DFT results

According to r2SCAN+rVV10, the (201) surface of Ba4In2Se5Te2 in No. 127 has an E_surf of 0.61 J/m2.
According to r²SCAN, the (110) surface of tetragonal triiron boride in No. 82 has an E_surf of 2.34 J/m2.
At the r2SCAN+rVV10 level, the (015) surface of SrLaO2(O2) in Amm2 (remark: may be polar) shows an E_surf of 0.65 J/m2.
At the r2SCAN+rVV10 level, the (11-20) surface of AgO2Tl in No. 166 shows an E_surf of 0.79 J/m2.
At the r²SCAN level, the (10-13) surface of BaO6TeZr in No. 163 (remark: may be polar) shows an E_surf of 0.97 J/m2.
At the r²SCAN level, the (20-21) surface of NZnZr2 in No. 194 shows an E_surf of 1.63 J/m2.
At the r²SCAN level, the (210) surface of MgRh2Si in No. 225 shows an E_surf of 1.75 J/m2.
At the r²SCAN level, the (100) surface of CaPd2Ag in I4/mmm shows an E_surf of 1.01 J/m2.
According to r²SCAN, the (121) surface of CoScZr2 in No. 62 (no spin) has an E_surf of 1.74 J/m2.
According to r²SCAN, the (0001) surface of Pd6S in No. 163 has an E_surf of 1.24 J/m2.
At the r²SCAN level, the (01-12) surface of BaCa18O27Sr8 in No. 166 shows an E_surf of 0.65 J/m2.
According to r²SCAN, the (301) surface of cobalt triphosphide in No. 204 (no spin) has an E_surf of 1.70 J/m2.
At the r2SCAN+rVV10 level, the (31-1) surface of Ag3Al5 in No. 8 shows an E_surf of 1.00 J/m2.
At the r²SCAN level, the (20-23) surface of Ti3SnN2 in P63/mmc shows an E_surf of 1.43 J/m2.
According to r²SCAN, the (20-21) surface of AlCdLa3S7 in No. 173 has an E_surf of 0.69 J/m2.
At the r²SCAN level, the (1-11) surface of BiGe4P15Si4Zn8 in No. 1 shows an E_surf of 0.94 J/m2.
According to r²SCAN, the (310) surface of tetragonal strontium titanate has an E_surf of 1.23 J/m2.
At the r2SCAN+rVV10 level, the (331) surface of ScNbRu2 in Fm-3m shows an E_surf of 2.93 J/m2.
At the LDA level, the (0001) surface of Na6PdSn2 in R-3m shows an E_surf of 0.29 J/m2.
According to r²SCAN, the (111) surface of Hf2N2O in No. 1 has an E_surf of 1.52 J/m2.
According to r²SCAN, the (0001) surface of In2SeS2 in P61 (remark: may be polar) has an E_surf of 0.42 J/m2.
According to r2SCAN+rVV10, the (110) surface of AlBCu2S4 in No. 82 has an E_surf of 1.31 J/m2.
At the r²SCAN level, the (201) surface of La16NiSi11 in No. 81 (no spin) (remark: perhaps lowered by a distortion) shows an E_surf of 0.94 J/m2.
According to r2SCAN+rVV10, the (311) surface of spinel S4Sc2Zn has an E_surf of 0.91 J/m2.